single-layer MoS2, one impact of a neutral 15 eV Ar atom, incident along the normal, aimed at a point 0.1 Å from the middle of the widest gap between the top atoms, on a line that passes 1.73 Å from S at the top and 1.87 Å from S at the top, slab at 0 K / r2SCAN molecular dynamics (remark: not checked against measurements; one trajectory, not a mean) / number of slab bonds that remain broken 0.00
monoclinic (P21/c) Hf0.5Zr0.5O2, clamped to the polar phase's (101) plane at -3% biaxial strain, in its own lowest orientation, one quasi-random Hf16Zr16O64 cell / PBEsol (remark: not checked against measurements; the monoclinic phase is strongly distorted) / mean static relative permittivity at constant strain 24.6 / static permittivity normal to the film (at fixed strain, with its long axis at about 45° to the film's normal, its twofold axis in the film's plane and the normal within its acute angle) 21.4 / mean optical dielectric constant 5.13 / lowest principal static κ at fixed strain 17.4 / second-largest principal static permittivity at constant strain 21.8 / largest eigenvalue of the static dielectric tensor at fixed strain 34.6
adsorbate-free Mo(110), C atom (in C4H10Ga; bonded to 3 H and C; C-C 1.52 Å) of reacted GaEt3 (split into C4H10Ga (on Mo) and C2H5 (on Mo)), coverage 0.89 per nm² / r2SCAN ΔSCF on r2SCAN+rVV10 geometries (remark: its lab check passed, but had no case like this; other products may be lower) / binding energy of the C 1s photoemission line (zero at the Fermi level, calibrated using one measured line) 284.66 eV
a-InGaZnO4 (cooling rate 3 K/ps), Ga atom (neighbours O at 1.81, 1.82, 1.88 and 1.92 Å; nearest metal Zn at 3.05 Å; 2.86 Å from the defect) at interstitial H (charge +1; as a hydroxyl; nearest metals Zn at 2.5 Å, In at 2.6 Å, Ga at 2.9 Å, Zn at 2.9 Å and Zn at 3.1 Å) / LAK on r2SCAN geometries (remark: such values missed their lab check; a learned potential made the glass; includes a lasting rearrangement of the glass; the sign means little, as η is near 1) / ⁷¹Ga quadrupolar coupling constant C_Q 10.7 MHz / asymmetry η_Q of the quadrupole coupling tensor 0.91
free-standing (100) slab of polar orthorhombic (Pca21) HfO2 with 6 cation layers, polar axis c, 1×2 cell, bare, doped with 2 Gd for Hf and 1 O vacancy per 51 Å² cell, dopants in the outermost cation layer / one-shot HSE06 on r2SCAN+rVV10 orbitals and geometries (remark: not checked against measurements; the doped film is only metastable) / dopant formation energy with bixbyite Gd2O3 as source and monoclinic HfO2 as sink 0.101 eV per Gd
single Ru adatom on the Cu(100) surface whose outermost layer is one-quarter Al / transition-state theory on r2SCAN+rVV10 (remark: not checked against measurements; the added element's arrangement is assumed) / adatom hop rate per path along the easy diffusion direction at 25 °C 0.016 s⁻¹ / adatom hop rate per path along the easy diffusion direction at 100 °C 12 s⁻¹ / adatom hop rate per path along the easy diffusion direction at 250 °C 23000 s⁻¹ / adatom hop rate per path along the easy diffusion direction at 400 °C 1.5e+06 s⁻¹
CeO2 in Fm-3m, fluorite-type structure, in tension along [110], other stresses relaxed / r²SCAN (remark: past the first instability in r2SCAN) / transverse strain ε_[001] under an applied tensile strain of 30% -1.1 % / transverse strain ε_[001] under an applied tensile strain of 32.5% -1.0 % / transverse strain ε_[001] under an applied tensile strain of 35% -0.8 %
dimerized Ge(100) slab (2×1 reconstruction, one terminal H per dimer atom), band of the Ge-H stretch of GeH bonded to three Ge (one mode per cell) at the reacting site before the step Ge-H* + HfCl4 → Ge-Cl* + HfHCl3, 1.3 nm² cell / rev-vdW-DF2 / band position (harmonic approximation) 1965 cm-1
Ni3Si in Pm-3m, B trapped at a vacancy of Ni, B next to 8 Ni and 4 Si / r2SCAN+rVV10 on rescaled r2SCAN geometries (remark: not checked against measurements) / binding energy of interstitial boron to the vacancy excluding ZPE (positive for attraction) 1.61 eV / energy released when the vacancy captures an interstitial B atom (positive if exothermic, with r²SCAN zero-point correction) 1.71 eV
AlH2(iPr-amd) adsorbed on Al-terminated θ-CuAl2(001), iPr-amd: N,N'-diisopropylacetamidinate / detailed balance with unit sticking on rev-vdW-DF2 (remark: this method missed its lab check on binding energies) / log10 k_des (s⁻¹) at 200 °C 2.1 / log10 k_des (s⁻¹) at 300 °C 5.5 / log10 k_des (s⁻¹) at 400 °C 7.9
amorphous TiO2 with 4.1 OH/nm², reaction O-H* + HfCl4 → O-HfCl3* + HCl at a full inhibitor layer of (dimethylamino)trimethylsilane (bound by SiMe3(NMe2) + H* → SiC3H9* + C2H7N; 3.4 per nm²), less one molecule per cell,, 1.46 nm² cell / r2SCAN+rVV10 (remark: one patch of a glass that a learned potential made) / reacting H-Cl distance at the transition state 1.40 angstrom / reacting Hf-O distance at the transition state 2.23 angstrom / reacting O-H distance at the transition state 1.44 angstrom / reacting Hf-Cl distance at the transition state 2.86 angstrom
gaseous Ru(CO)(N2)⁻, doublet, anion of: carbonyl(dinitrogen)ruthenium / ωB97X-D3(BJ) / Hirshfeld atomic charge of Ru -0.40 e / charge on the carbonyl ligand from Hirshfeld population analysis -0.41 e / Hirshfeld charge on the dinitrogen ligand -0.20 e / Ru Hirshfeld spin population 1.07 / Hirshfeld spin population on the carbonyl ligand -0.05 / Hirshfeld spin population on the dinitrogen ligand -0.02
wurtzite Al0.75Sc0.25N with Hf on 12.5% of the cation sites and compensating vacancies on 4.17% of the cation sites, stress-free, one quasi-random Al28Sc12Hf6N48 cell / r2SCAN+rVV10 / effective coordination number of Al 4.0 / mean interatomic distance from Al to its bonded neighbors 1.905 angstrom / effective coordination number of Hf 4.4 / mean interatomic distance from Hf to its bonded neighbors 2.087 angstrom / effective coordination number of Sc 4.1 / mean interatomic distance from Sc to its bonded neighbors 2.096 angstrom
V_O + 2 F near the a-Al2O3/a-In3GaZn2O8 interface, 0.4 Å into the amorphous In3GaZn2O8 from interface 1 / r²SCAN (remark: one site in one model; a lower structure may be missing; not checked against measurements) / total detachment energy of 2 F to free atoms, Fermi level at the valence band edge of amorphous In3GaZn2O8 6.21 eV / binding energy against dissociation into 2 free F atoms (positive = bound), at E_F = E_V + E_g/2 of amorphous In3GaZn2O8 7.39 eV / energy released on binding 2 free F atoms, for E_F = E_CBM of amorphous In3GaZn2O8 8.57 eV
gas-phase reaction MgCpBr → MgCp + Br / a collision-limit estimate on ωB97M-V//PBE0-D3(BJ) (remark: not checked against measurements) / upper limit of log10 k∞ (k∞ in s⁻¹) at 200 °C -29.5 / upper limit of log10 k∞ (k∞ in s⁻¹) at 300 °C -21.4 / upper limit of log10 k∞ (k∞ in s⁻¹) at 400 °C -15.8
gaseous SiCl2(NH2), name: amidodichlorosilicon / ωB97M-V//ωB97X-D3(BJ) / Si 3p contribution to the orbital from which the electron is removed in vertical ionisation 30 % / Si 3s contribution to the orbital from which the electron is removed in vertical ionisation 26 % / Cl 3p contribution to the orbital from which the electron is removed in vertical ionisation 23 % / N 2p contribution to the orbital from which the electron is removed in vertical ionisation 16 % / fraction of the vertically ionized orbital outside the occupied free-atom shells 6 % / RMS radius of the orbital vacated by vertical ionization 1.8 angstrom